Computed values

formula; theory; oxygen-phosphorus distance in the activated complex (bond being broken) [Å]; TS imaginary mode frequency with a frozen slab (absolute value) [1/cm]; net adsorbate charge at the transition state from Bader analysis [e]; ΔE_ZPE‡ for the forward reaction [eV]
O–P bond scission of PO* to O* + P* over Rh(100); rev-vdW-DF2; 2.11; 343; -0.48; -0.05